Computed values

Within r2SCAN meta-GGA, a Zn atom (neighbours O at 1.89, 1.95, 1.97 and 2.00 Å; nearest metal Zn at 2.77 Å) in a-InZnO (In:Zn = 1:3) (sample 5, generated by quenching, no defect introduced) (remark: not checked against measurements; a learned potential made the glass) is found to have an initial-state Zn 1s binding energy relative to the average for zinc in the defect-free film of 0.01 eV. A Zn atom (bonded to 4 O; 3.65 Å from the defect) at an O vacancy (charge +2; the missing O was bonded to 1 In, 1 Ga and 1 Zn; nearest metals Ga at 1.8 Å, Zn at 2.1 Å, In at 2.4 Å, Zn at 3.3 Å and In at 3.4 Å) in amorphous In-Ga-Zn oxide (In:Ga:Zn = 5:1:3) was studied in r2SCAN meta-GGA (remark: not checked against measurements; a learned potential made the glass; without the cell's charged background, about 0.2 eV higher per unit of positive charge; with the core hole its sign may differ), where its initial-state Zn 1s binding energy relative to the average for zinc in the defect-free film equals 0.57 eV and its initial-state Zn 1s core-level binding energy shift relative to the same atom in the defect-free structure equals 0.19 eV. Within r2SCAN meta-GGA, a Zn atom (bonded to 3 O; to 4 O without the defect; 2.72 Å from the defect) at an O vacancy (charge +2; the missing O was bonded to 3 Ga and 1 Zn; nearest metals Ga at 2.4 Å, Ga at 2.4 Å, Ga at 2.5 Å, Zn at 2.7 Å and Zn at 3.0 Å) in a-GaZnO (Ga:Zn = 2:1) (remark: not checked against measurements; a learned potential made the glass; includes a lasting rearrangement of the glass; without the cell's charged background, about 0.2 eV higher per unit of positive charge; with the core hole its sign may differ) is found to have an initial-state Zn 1s binding energy relative to the average for zinc in the defect-free film of 0.70 eV and an initial-state Zn 1s core-level binding energy shift relative to the same atom in the defect-free structure of 0.65 eV. A Zn atom (bonded to 4 O; 3.77 Å from the defect) at an O vacancy holding one H (charge +1; as H on metal; the missing O was bonded to 5 Zn; nearest metals Zn at 2.1 Å, Zn at 2.1 Å, Zn at 2.4 Å, Zn at 2.4 Å and Zn at 2.8 Å) in a-GaZnO (Ga:Zn = 1:5) was studied in r2SCAN meta-GGA (remark: not checked against measurements; a learned potential made the glass; without the cell's charged background, about 0.2 eV higher per unit of positive charge; with the core hole its sign may differ), where its initial-state Zn 1s binding energy relative to the average for zinc in the defect-free film equals -0.26 eV and its initial-state Zn 1s core-level binding energy shift relative to the same atom in the defect-free structure equals 0.00 eV. A Zn atom (bonded to 5 O; to 4 O without the defect; 2.70 Å from the defect) at interstitial H (charge -1; as H on metal; nearest metals Zn at 1.6 Å, In at 2.0 Å, Zn at 2.7 Å, Zn at 2.8 Å and Zn at 3.1 Å) in a-InGaZnO (In:Ga:Zn = 4:2:3) was studied in r2SCAN meta-GGA (remark: not checked against measurements; a learned potential made the glass; usually not the lowest form at this charge; includes a lasting rearrangement of the glass; without the cell's charged background, about 0.2 eV higher per unit of positive charge; with the core hole its sign may differ), where its initial-state Zn 1s binding energy relative to the average for zinc in the defect-free film equals -0.12 eV and its initial-state Zn 1s core-level binding energy shift relative to the same atom in the defect-free structure equals -0.29 eV. A Zn atom (bonded to 5 O; 3.70 Å from the defect) at an O vacancy (charge +2; the missing O was bonded to 3 In and 1 Zn; nearest metals In at 2.2 Å, Zn at 2.2 Å, In at 2.5 Å, In at 2.5 Å and Zn at 3.2 Å) in a-InZnO (In:Zn = 1:2) was studied in r2SCAN meta-GGA (remark: not checked against measurements; a learned potential made the glass; includes a lasting rearrangement of the glass; without the cell's charged background, about 0.2 eV higher per unit of positive charge; with the core hole its sign may differ), where its initial-state Zn 1s binding energy relative to the average for zinc in the defect-free film equals -0.12 eV and its initial-state Zn 1s core-level binding energy shift relative to the same atom in the defect-free structure equals 0.06 eV. Within r2SCAN meta-GGA, a Zn atom (bonded to 4 O; to 5 O without the defect; 3.13 Å from the defect) at interstitial H (charge +1; as a hydroxyl; nearest metals Ga at 2.4 Å, Zn at 2.6 Å, Zn at 2.6 Å, Ga at 2.8 Å and Zn at 3.1 Å) in amorphous In-Ga-Zn oxide (In:Ga:Zn = 1:3:6) (remark: not checked against measurements; a learned potential made the glass; without the cell's charged background, about 0.2 eV higher per unit of positive charge; with the core hole its sign may differ) is found to have an initial-state Zn 1s binding energy relative to the average for zinc in the defect-free film of 0.32 eV and an initial-state Zn 1s core-level binding energy shift relative to the same atom in the defect-free structure of 0.21 eV. A Zn atom (bonded to 5 O; 3.78 Å from the defect) at an O vacancy holding one H (charge +1; as H on metal; the missing O was bonded to 1 In and 2 Ga; nearest metals Ga at 1.9 Å, In at 2.1 Å, Ga at 2.4 Å, Zn at 2.8 Å and In at 3.6 Å) in a-InGaZnO (In:Ga:Zn = 1:2:1) was studied in r2SCAN meta-GGA (remark: not checked against measurements; a learned potential made the glass; without the cell's charged background, about 0.2 eV higher per unit of positive charge; with the core hole its sign may differ), where its initial-state Zn 1s binding energy relative to the average for zinc in the defect-free film equals -0.33 eV and its initial-state Zn 1s core-level binding energy shift relative to the same atom in the defect-free structure equals 0.09 eV. A Zn atom (bonded to 4 O; 3.13 Å from the defect) at an O vacancy holding one H (charge -1; as H on metal; the missing O was bonded to 1 In, 1 Ga and 1 Zn; nearest metals Zn at 1.7 Å, Ga at 1.7 Å, In at 2.3 Å, In at 2.8 Å and Zn at 3.2 Å) in amorphous In-Ga-Zn oxide (In:Ga:Zn = 2:1:3) was studied in r2SCAN meta-GGA (remark: not checked against measurements; a learned potential made the glass; it may ionize in a larger cell; metals trap two of the electrons, and in HSE06 such forms are almost never as stable as charge +1; without the cell's charged background, about 0.2 eV higher per unit of positive charge; with the core hole its sign may differ), where its initial-state Zn 1s binding energy relative to the average for zinc in the defect-free film equals 0.14 eV and its initial-state Zn 1s core-level binding energy shift relative to the same atom in the defect-free structure equals -0.12 eV. A Zn atom (with a share of the trapped electrons; neighbours O at 1.89 and 1.99 Å; nearest metal Zn at 2.41 Å; 4.13 Å from the defect) at interstitial H (charge -1; as a hydroxyl; nearest metals Ga at 2.4 Å, Ga at 2.6 Å, Zn at 2.6 Å, Zn at 2.8 Å and Zn at 3.0 Å) in amorphous Ga-Zn oxide (Ga:Zn = 1:2) was studied in r2SCAN meta-GGA (remark: not checked against measurements; a learned potential made the glass; metals trap two of the electrons, and in HSE06 such forms are almost never as stable as charge +1; without the cell's charged background, about 0.2 eV higher per unit of positive charge; with the core hole its sign may differ), where its initial-state Zn 1s binding energy relative to the average for zinc in the defect-free film equals 1.06 eV and its initial-state Zn 1s core-level binding energy shift relative to the same atom in the defect-free structure equals 0.80 eV. Within r2SCAN meta-GGA, a Zn atom (bonded to 4 O; 2.83 Å from the defect) at interstitial H (charge +1; as a hydroxyl; nearest metals Ga at 2.4 Å, Zn at 2.5 Å, Ga at 2.7 Å, Zn at 2.8 Å and In at 2.9 Å) in a-InGaZnO (In:Ga:Zn = 1:1:2) (remark: not checked against measurements; a learned potential made the glass; without the cell's charged background, about 0.2 eV higher per unit of positive charge; with the core hole its sign may differ) is found to have an initial-state Zn 1s binding energy relative to the average for zinc in the defect-free film of 0.08 eV and an initial-state Zn 1s core-level binding energy shift relative to the same atom in the defect-free structure of 0.24 eV. A Zn atom (bonded to 4 O; 2.94 Å from the defect) at an O vacancy (charge +2; the missing O was bonded to 2 In, 1 Ga and 1 Zn; nearest metals In at 2.4 Å, In at 2.5 Å, Ga at 2.6 Å, Zn at 2.9 Å and Zn at 3.0 Å) in a-InGaZnO (In:Ga:Zn = 3:2:1) was studied in r2SCAN meta-GGA (remark: not checked against measurements; a learned potential made the glass; without the cell's charged background, about 0.2 eV higher per unit of positive charge; with the core hole its sign may differ), where its initial-state Zn 1s binding energy relative to the average for zinc in the defect-free film equals 0.04 eV and its initial-state Zn 1s core-level binding energy shift relative to the same atom in the defect-free structure equals 0.18 eV. A Zn atom (bonded to 5 O; 3.19 Å from the defect) at interstitial H (charge -1; as H on metal; nearest metals Ga at 1.7 Å, Ga at 1.8 Å, Ga at 2.7 Å, Ga at 2.9 Å and Zn at 3.2 Å) in a-InGaZnO (In:Ga:Zn = 1:4:1) was studied in r2SCAN meta-GGA (remark: not checked against measurements; a learned potential made the glass; usually not the lowest form at this charge; without the cell's charged background, about 0.2 eV higher per unit of positive charge; with the core hole its sign may differ), where its initial-state Zn 1s binding energy relative to the average for zinc in the defect-free film equals -0.51 eV and its initial-state Zn 1s core-level binding energy shift relative to the same atom in the defect-free structure equals -0.18 eV. A Zn atom (bonded to 4 O; 2.46 Å from the defect) at interstitial H (charge -1; as a hydroxyl; nearest metals Zn at 2.5 Å, In at 2.5 Å, Zn at 2.5 Å, In at 2.9 Å and Zn at 3.1 Å) in a-InZnO (In:Zn = 2:1) was studied in r2SCAN meta-GGA (remark: not checked against measurements; a learned potential made the glass; it may ionize in a larger cell; metals trap two of the electrons, and in HSE06 such forms are almost never as stable as charge +1; without the cell's charged background, about 0.2 eV higher per unit of positive charge; with the core hole its sign may differ), where its initial-state Zn 1s binding energy relative to the average for zinc in the defect-free film equals -0.38 eV and its initial-state Zn 1s core-level binding energy shift relative to the same atom in the defect-free structure equals 0.17 eV. A Zn atom (neighbours O at 1.92, 1.94, 2.00 and 2.03 Å; nearest metal Zn at 3.05 Å) in a-InGaZnO (In:Ga:Zn = 5:1:6) (sample 5, generated by quenching, no defect introduced) was studied in r2SCAN meta-GGA (remark: not checked against measurements; a learned potential made the glass), where its initial-state Zn 1s binding energy relative to the average for zinc in the defect-free film equals -0.37 eV. A Zn atom (bonded to 5 O; 2.65 Å from the defect) at an O vacancy with one H 2.2 Å away (charge -1; as H on metal; the missing O was bonded to 1 Ga and 3 Zn; the metals nearest to the vacant site are Ga at 1.5 Å, Zn at 1.7 Å, Zn at 1.8 Å, Zn at 2.0 Å and Ga at 3.3 Å) in a-GaZnO (Ga:Zn = 1:1) was studied in r2SCAN meta-GGA (remark: not checked against measurements; a learned potential made the glass; metals trap two of the electrons; without the cell's charged background, about 0.2 eV higher per unit of positive charge; with the core hole its sign may differ), where its initial-state Zn 1s binding energy relative to the average for zinc in the defect-free film equals -0.43 eV and its initial-state Zn 1s core-level binding energy shift relative to the same atom in the defect-free structure equals 0.18 eV. Within r2SCAN meta-GGA, a Zn atom (bonded to 4 O; 2.50 Å from the defect) at an O vacancy holding two H (charge +2; as one H on metal and a hydroxyl; the missing O was bonded to 2 In and 2 Zn; nearest metals Zn at 1.8 Å, In at 2.4 Å, In at 2.4 Å, Zn at 2.8 Å and Zn at 3.6 Å) in a-InZnO (In:Zn = 1:5) (remark: not checked against measurements; a learned potential made the glass; without the cell's charged background, about 0.2 eV higher per unit of positive charge; with the core hole its sign may differ) is found to have an initial-state Zn 1s binding energy relative to the average for zinc in the defect-free film of 0.26 eV and an initial-state Zn 1s core-level binding energy shift relative to the same atom in the defect-free structure of 0.45 eV. A Zn atom (bonded to 4 O; 2.85 Å from the defect) at an O vacancy holding two H (charge +2; as one H on metal and a hydroxyl; the missing O was bonded to 1 Ga and 3 Zn; nearest metals Zn at 1.8 Å, Zn at 1.9 Å, Ga at 2.2 Å, Zn at 2.9 Å and Ga at 3.3 Å) in amorphous In-Ga-Zn oxide (In:Ga:Zn = 1:3:2) was studied in r2SCAN meta-GGA (remark: not checked against measurements; a learned potential made the glass; without the cell's charged background, about 0.2 eV higher per unit of positive charge; with the core hole its sign may differ), where its initial-state Zn 1s binding energy relative to the average for zinc in the defect-free film equals 0.59 eV and its initial-state Zn 1s core-level binding energy shift relative to the same atom in the defect-free structure equals 0.62 eV. Within r2SCAN meta-GGA, a Zn atom (neighbours O at 1.90, 1.91 and 1.94 Å; nearest metal In at 2.97 Å; 3.68 Å from the defect) at interstitial H (charge +1; as a hydroxyl; nearest metals Ga at 2.4 Å, In at 2.6 Å, In at 2.7 Å, Zn at 2.8 Å and In at 3.0 Å) in a-InGaZnO (In:Ga:Zn = 3:1:1) (remark: not checked against measurements; a learned potential made the glass; without the cell's charged background, about 0.2 eV higher per unit of positive charge; with the core hole its sign may differ) is found to have an initial-state Zn 1s binding energy relative to the average for zinc in the defect-free film of 0.59 eV and an initial-state Zn 1s core-level binding energy shift relative to the same atom in the defect-free structure of 0.26 eV. A Zn atom (bonded to 4 O; 3.95 Å from the defect) at interstitial H (charge +1; as a hydroxyl; nearest metals Zn at 2.5 Å, Zn at 2.6 Å, Ga at 3.3 Å, Zn at 3.4 Å and In at 3.4 Å) in a-InGaZnO4 (low density, 5.24 g/cc) was studied in r2SCAN meta-GGA (remark: not checked against measurements; a learned potential made the glass; includes a lasting rearrangement of the glass; without the cell's charged background, about 0.2 eV higher per unit of positive charge; with the core hole its sign may differ), where its initial-state Zn 1s binding energy relative to the average for zinc in the defect-free film equals 0.35 eV and its initial-state Zn 1s core-level binding energy shift relative to the same atom in the defect-free structure equals 0.17 eV. Within r2SCAN meta-GGA, a Zn atom (neighbours O at 1.88, 1.94, 1.97 and 2.07 Å; nearest metal Zn at 2.65 Å; 2.69 Å from the defect) at interstitial H (charge +1; as a hydroxyl; nearest metals Zn at 2.5 Å, In at 2.7 Å, Zn at 2.7 Å, In at 2.8 Å and Ga at 3.1 Å) in a-InGaZnO (In:Ga:Zn = 2:3:1) (remark: not checked against measurements; a learned potential made the glass; includes a lasting rearrangement of the glass; without the cell's charged background, about 0.2 eV higher per unit of positive charge; with the core hole its sign may differ) is found to have an initial-state Zn 1s binding energy relative to the average for zinc in the defect-free film of -0.13 eV and an initial-state Zn 1s core-level binding energy shift relative to the same atom in the defect-free structure of 0.47 eV.